Calculated properties

Q: What does r2SCAN with a full core hole give for an O atom (neighbours Ga at 1.88 Å (which has 4 O), In at 2.22 Å (6 O), In at 2.28 Å (5 O), In at 2.31 Å (6 O)) in melt-quenched amorphous InGaZnO$_4$ (quench rate 3 K/ps) (pristine, quenched model 2, 1 eV broadening, energies calibrated against the measured ZnO peak) (remark: such values missed their lab check; a learned potential made the glass)?
A: The O K-edge absorption onset at a cross section of 0.25 Mb is 532.22 eV, the center of gravity of the O K-edge absorption from 528 to 548 eV is 538.31 eV, the oxygen K-edge absorption peak energy (1st of 2 peaks) is 533.8 eV and the O K-edge absorption peak energy (2nd of 2 peaks) is 539.1 eV.

Q: What does r2SCAN with a full core hole give for an O atom (neighbours Ga at 1.87 Å (which has 4 O), Zn at 1.90 Å (4 O), Zn at 1.95 Å (4 O), Zn at 2.21 Å (4 O)) in a-In–Ga–Zn–O with cation ratio In:Ga:Zn = 1:3:6 (pristine, quenched model 3, 1 eV broadening, energies calibrated against the measured ZnO peak) (remark: such values missed their lab check; a learned potential made the glass)?
A: The O K-edge absorption onset at a cross section of 0.25 Mb is 532.86 eV, the center of gravity of the O K-edge absorption from 528 to 548 eV is 538.58 eV, the oxygen K-edge absorption peak energy (1st of 3 peaks) is 534.6 eV, the O K-edge absorption peak energy (2nd of 3 peaks) is 537.4 eV and the energy of the 3rd of 3 absorption maxima at the oxygen K edge is 543.5 eV.

Q: What does r2SCAN with a full core hole give for an O atom (neighbours Ga at 1.96 Å (which has 4 O), In at 2.12 Å (5 O), Zn at 2.13 Å (4 O), In at 2.16 Å (5 O)) in a-In–Ga–Zn–O with cation ratio In:Ga:Zn = 2:1:1 (pristine, quenched model 2, 1 eV broadening, energies calibrated against the measured ZnO peak) (remark: such values missed their lab check; a learned potential made the glass)?
A: The O K-edge absorption onset at a cross section of 0.25 Mb is 532.02 eV, the center of gravity of the O K-edge absorption from 528 to 548 eV is 538.49 eV, the oxygen K-edge absorption peak energy (1st of 3 peaks) is 534.2 eV, the O K-edge absorption peak energy (2nd of 3 peaks) is 537.0 eV and the energy of the 3rd of 3 absorption maxima at the oxygen K edge is 544.3 eV.

Task: estimate the r2SCAN with half a core hole result for an O atom (neighbours Ga at 1.91 Å (which has 5 O), Zn at 1.94 Å (4 O), In at 2.08 Å (5 O)) in a-In–Ga–Zn–O with cation ratio In:Ga:Zn = 5:1:6 (pristine, quenched model 2, 1 eV broadening, energies calibrated against the measured ZnO peak) (remark: such values missed their lab check; a learned potential made the glass).
Answer: O K-edge absorption onset at a cross section of 0.25 Mb 531.02 eV, center of gravity of the O K-edge absorption from 528 to 548 eV 538.77 eV, oxygen K-edge absorption peak energy (1st of 3 peaks) 534.3 eV, O K-edge absorption peak energy (2nd of 3 peaks) 538.7 eV and energy of the 3rd of 3 absorption maxima at the oxygen K edge 545.8 eV

Q: What does r2SCAN with half a core hole give for an O atom (neighbours Zn at 1.93 Å (which has 4 O), Zn at 1.96 Å (4 O), Zn at 1.97 Å (4 O), Zn at 2.03 Å (4 O)) in a-In–Ga–Zn–O with cation ratio In:Ga:Zn = 1:1:4 (quenched structure 4 without defects, reorganized into a lower-energy form, spectrum broadened by 1 eV, energy scale aligned using the measured ZnO peak) (remark: such values missed their lab check; a learned potential made the glass)?
A: The O K-edge absorption onset at a cross section of 0.25 Mb is 532.07 eV, the center of gravity of the O K-edge absorption from 528 to 548 eV is 538.84 eV and the O K-edge NEXAFS peak energy (sole peak) is 536.7 eV.

Task: estimate the r2SCAN with half a core hole result for an O atom (of a hydroxyl; neighbours Zn at 2.14 Å (which has 5 O), In at 2.15 Å (6 O), In at 2.57 Å (6 O); H at 0.979 Å; 0.98 Å from the defect) at interstitial H (charge +1; as a hydroxyl; nearest metals Zn at 2.4 Å, In at 2.5 Å, In at 2.7 Å, Ga at 3.0 Å and In at 3.0 Å) in a-In–Ga–Zn–O with cation ratio In:Ga:Zn = 3:1:2 (1 eV broadening applied, energy calibrant: measured ZnO peak) (remark: such values missed their lab check; a learned potential made the glass).
Answer: O K-edge absorption onset at a cross section of 0.25 Mb 533.19 eV, center of gravity of the O K-edge absorption from 528 to 548 eV 539.72 eV, oxygen K-edge absorption peak energy (1st of 3 peaks) 535.0 eV, O K-edge absorption peak energy (2nd of 3 peaks) 540.8 eV and energy of the 3rd of 3 absorption maxima at the oxygen K edge 546.8 eV

Task: estimate the LAK with a full core hole on r2SCAN geometries result for an O atom (of a hydroxyl; neighbours Ga at 1.91 Å (which has 4 O), Zn at 2.08 Å (5 O), In at 2.57 Å (6 O); H at 0.997 Å; 1.0 Å from the defect) at interstitial H (charge +1; as a hydroxyl; nearest metals Ga at 2.3 Å, Ga at 2.5 Å, Zn at 2.7 Å, Ga at 3.3 Å and In at 3.3 Å) in amorphous In-Ga-Zn oxide (In:Ga:Zn = 2:1:2) (1 eV broadening, energy scale calibrated to ZnO's measured peak) (remark: such values missed their lab check; a learned potential made the glass; includes a lasting rearrangement of the glass).
Answer: O K-edge absorption onset at a cross section of 0.25 Mb 533.92 eV, center of gravity of the O K-edge absorption from 528 to 548 eV 539.65 eV, oxygen K-edge absorption peak energy (1st of 2 peaks) 538.7 eV and O K-edge absorption peak energy (2nd of 2 peaks) 544.0 eV

Q: What does r2SCAN with a full core hole give for an O atom (neighbours Ga at 1.87 Å (which has 5 O), Ga at 1.89 Å (5 O), Ga at 1.89 Å (4 O); 2.71 Å from the defect) at an O vacancy (charge +2; the missing O was bonded to 3 Ga; nearest metals Ga at 1.9 Å, Ga at 2.1 Å, Ga at 2.3 Å, Ga at 3.0 Å and Ga at 3.1 Å) in amorphous Ga$_2$O$_3$ (a-Ga$_2$O$_3$) (1 eV broadening applied, energy calibrant: measured ZnO peak) (remark: such values missed their lab check; a learned potential made the glass; includes a lasting rearrangement of the glass)?
A: The O K-edge absorption onset at a cross section of 0.25 Mb is 532.93 eV, the center of gravity of the O K-edge absorption from 528 to 548 eV is 539.14 eV, the oxygen K-edge absorption peak energy (1st of 3 peaks) is 534.9 eV, the O K-edge absorption peak energy (2nd of 3 peaks) is 537.5 eV and the energy of the 3rd of 3 absorption maxima at the oxygen K edge is 540.9 eV.

Q: What does r2SCAN with half a core hole give for an O atom (neighbours Ga at 1.85 Å (which has 4 O), In at 2.04 Å (5 O), In at 2.22 Å (5 O); 2.87 Å from the defect) at an O vacancy (charge +2; the missing O was bonded to 3 In; nearest metals In at 2.3 Å, In at 2.5 Å, In at 3.0 Å, In at 3.2 Å and In at 3.5 Å) in a-In–Ga–Zn–O with cation ratio In:Ga:Zn = 10:1:1 (1 eV broadening applied, energy calibrant: measured ZnO peak) (remark: such values missed their lab check; a learned potential made the glass)?
A: The O K-edge absorption onset at a cross section of 0.25 Mb is 531.15 eV, the center of gravity of the O K-edge absorption from 528 to 548 eV is 538.57 eV, the oxygen K-edge absorption peak energy (1st of 2 peaks) is 534.0 eV and the O K-edge absorption peak energy (2nd of 2 peaks) is 538.8 eV.

Task: estimate the r2SCAN with a full core hole result for an O atom (neighbours Ga at 1.82 Å (which has 4 O), Zn at 1.94 Å (4 O), In at 2.19 Å (5 O)) in a-In–Ga–Zn–O with cation ratio In:Ga:Zn = 1:1:2 (quenched structure 3 without defects, reorganized into a lower-energy form, spectrum broadened by 1 eV, energy scale aligned using the measured ZnO peak) (remark: such values missed their lab check; a learned potential made the glass).
Answer: O K-edge absorption onset at a cross section of 0.25 Mb 532.14 eV, center of gravity of the O K-edge absorption from 528 to 548 eV 538.21 eV and O K-edge NEXAFS peak energy (sole peak) 534.3 eV

Task: estimate the LAK with a full core hole on r2SCAN geometries result for an O atom (of a hydroxyl; neighbours Ga at 2.05 Å (which has 5 O), In at 2.28 Å (5 O), In at 2.34 Å (6 O); H at 0.991 Å; 0.99 Å from the defect) at interstitial H (charge +1; as a hydroxyl; nearest metals Ga at 2.4 Å, Zn at 2.6 Å, In at 2.6 Å, Ga at 2.7 Å and Zn at 2.9 Å) in a-In–Ga–Zn–O with cation ratio In:Ga:Zn = 1:3:2 (1 eV broadening applied, energy calibrant: measured ZnO peak) (remark: such values missed their lab check; a learned potential made the glass).
Answer: O K-edge absorption onset at a cross section of 0.25 Mb 533.49 eV, center of gravity of the O K-edge absorption from 528 to 548 eV 539.40 eV, oxygen K-edge absorption peak energy (1st of 3 peaks) 536.6 eV, O K-edge absorption peak energy (2nd of 3 peaks) 538.9 eV and energy of the 3rd of 3 absorption maxima at the oxygen K edge 541.8 eV

Q: What does LAK with a full core hole on r2SCAN geometries give for an O atom (neighbours In at 2.06 Å (which has 5 O), In at 2.12 Å (5 O), In at 2.14 Å (5 O); 2.24 Å from the defect) at an O vacancy (charge +2; the missing O was bonded to 4 In; nearest metals In at 2.3 Å, In at 2.3 Å, In at 2.5 Å, In at 2.6 Å and Ga at 3.7 Å) in a-In–Ga–Zn–O with cation ratio In:Ga:Zn = 4:1:1 (1 eV broadening applied, energy calibrant: measured ZnO peak) (remark: such values missed their lab check; a learned potential made the glass)?
A: The O K-edge absorption onset at a cross section of 0.25 Mb is 531.00 eV, the center of gravity of the O K-edge absorption from 528 to 548 eV is 538.35 eV, the oxygen K-edge absorption peak energy (1st of 3 peaks) is 532.4 eV, the O K-edge absorption peak energy (2nd of 3 peaks) is 536.0 eV and the energy of the 3rd of 3 absorption maxima at the oxygen K edge is 541.4 eV.

Task: estimate the r2SCAN with a full core hole result for an O atom (neighbours Ga at 1.87 Å (which has 4 O), In at 2.22 Å (6 O), In at 2.32 Å (6 O)) in a-In–Ga–Zn–O with cation ratio In:Ga:Zn = 4:2:3 (pristine, quenched model 1, 1 eV broadening, energies calibrated against the measured ZnO peak) (remark: such values missed their lab check; a learned potential made the glass).
Answer: O K-edge absorption onset at a cross section of 0.25 Mb 531.45 eV, center of gravity of the O K-edge absorption from 528 to 548 eV 537.84 eV, oxygen K-edge absorption peak energy (1st of 2 peaks) 533.0 eV and O K-edge absorption peak energy (2nd of 2 peaks) 536.6 eV

Task: estimate the r2SCAN with a full core hole result for an O atom (neighbours Zn at 1.85 Å (which has 4 O), In at 2.13 Å (6 O), In at 2.19 Å (6 O); 3.82 Å from the defect) at an O vacancy (charge 0; the missing O was bonded to 4 In; nearest metals In at 1.7 Å, In at 2.2 Å, In at 2.3 Å, In at 2.6 Å and Zn at 3.1 Å) in amorphous ternary oxide containing indium and zinc in a mole ratio of 1 to 1 (1 eV broadening applied, energy calibrant: measured ZnO peak) (remark: such values missed their lab check; a learned potential made the glass; includes a lasting rearrangement of the glass).
Answer: O K-edge absorption onset at a cross section of 0.25 Mb 531.15 eV, center of gravity of the O K-edge absorption from 528 to 548 eV 538.57 eV, oxygen K-edge absorption peak energy (1st of 4 peaks) 533.8 eV, O K-edge absorption peak energy (2nd of 4 peaks) 536.4 eV, energy of the 3rd of 4 absorption maxima at the oxygen K edge 538.9 eV and energy of the 4th of 4 peaks in the oxygen K-edge X-ray absorption spectrum 544.9 eV

Task: estimate the r2SCAN with a full core hole result for an O atom (neighbours Ga at 1.88 Å (which has 4 O), Zn at 2.17 Å (4 O), In at 2.20 Å (6 O), In at 2.23 Å (5 O); 2.69 Å from the defect) at an O vacancy (charge +2; the missing O was bonded to 3 In and 1 Ga; nearest metals Ga at 2.1 Å, In at 2.5 Å, In at 2.5 Å, In at 2.7 Å and In at 3.3 Å) in a-In–Ga–Zn–O with cation ratio In:Ga:Zn = 3:1:1 (1 eV broadening applied, energy calibrant: measured ZnO peak) (remark: such values missed their lab check; a learned potential made the glass).
Answer: O K-edge absorption onset at a cross section of 0.25 Mb 531.64 eV, center of gravity of the O K-edge absorption from 528 to 548 eV 538.37 eV, oxygen K-edge absorption peak energy (1st of 3 peaks) 534.5 eV, O K-edge absorption peak energy (2nd of 3 peaks) 538.9 eV and energy of the 3rd of 3 absorption maxima at the oxygen K edge 544.0 eV

Q: What does LAK with a full core hole on r2SCAN geometries give for an O atom (neighbours Ga at 1.86 Å (which has 5 O), Zn at 1.88 Å (4 O), In at 2.20 Å (5 O); 3.08 Å from the defect) at an O vacancy (charge 0; the missing O was bonded to 3 In; nearest metals In at 1.8 Å, In at 2.0 Å, In at 2.6 Å, Ga at 3.4 Å and Ga at 4.0 Å) in a-In–Ga–Zn–O with cation ratio In:Ga:Zn = 1:2:1 (1 eV broadening applied, energy calibrant: measured ZnO peak) (remark: such values missed their lab check; a learned potential made the glass; includes a lasting rearrangement of the glass)?
A: The O K-edge absorption onset at a cross section of 0.25 Mb is 531.76 eV, the center of gravity of the O K-edge absorption from 528 to 548 eV is 538.74 eV, the oxygen K-edge absorption peak energy (1st of 4 peaks) is 533.6 eV, the O K-edge absorption peak energy (2nd of 4 peaks) is 535.2 eV, the energy of the 3rd of 4 absorption maxima at the oxygen K edge is 537.2 eV and the energy of the 4th of 4 peaks in the oxygen K-edge X-ray absorption spectrum is 541.3 eV.